DFT (r2SCAN) run on chalcopyrite ZnSnAs2 finished: electronic band gap at 300 K from the r2SCAN+rVV10 functional = 0.28 eV; vs measured: band gap 0.73 eV (chalcopyrite, at Γ)
DFT (r2SCAN) run on AgCdGaTe3 (Cm) finished: electronic band gap at 300 K from the r2SCAN+rVV10 functional = 0.24 eV